First-principles data

LaRuIn5 (P4/mmm) by r²SCAN → electric field gradient V$_{zz}$ at La -0.52 ×10²¹ V/m², asymmetry parameter η of the La EFG tensor 0.00, absolute value of the nuclear quadrupole coupling constant of lanthanum 2.57 MHz, max. NQR freq. (La) 0.550 MHz